First-principles data

r2SCAN with HSE06 band edges run on AuOF [R-3], O on F's site, in equilibrium with the phases into which the crystal would decompose (remark: further charges may be stable) finished: energy of formation for net charge 0 with the electron chemical potential at the VBM = 1.52 eV, energy of formation for net charge -1 with the electron chemical potential at the VBM = 4.74 eV
r2SCAN with HSE06 band edges run on Ga₅P₃Se₃ [Pmm2], Hᵢ, in the growth that favours it most finished: energy of formation for net charge +1 with the electron chemical potential at the VBM = 0.34 eV, energy of formation for net charge -1 with the electron chemical potential at the VBM = 2.85 eV
r2SCAN with HSE06 band edges run on ThOSe [P4/nmm], N on Se's site, in the growth that favours it most finished: energy of formation for net charge +3 with the electron chemical potential at the VBM = 2.87 eV, energy of formation for net charge +1 with the electron chemical potential at the VBM = 2.86 eV, energy of formation for net charge 0 with the electron chemical potential at the VBM = 3.14 eV, energy of formation for net charge -1 with the electron chemical potential at the VBM = 3.56 eV
r2SCAN with HSE06 band edges run on BeZnSi₂As₄ [I4̄], Si_Be, in the growth that favours it most (remark: further charges may be stable) finished: energy of formation for net charge +2 with the electron chemical potential at the VBM = -0.30 eV, energy of formation for net charge +1 with the electron chemical potential at the VBM = 0.82 eV, energy of formation for net charge 0 with the electron chemical potential at the VBM = 2.24 eV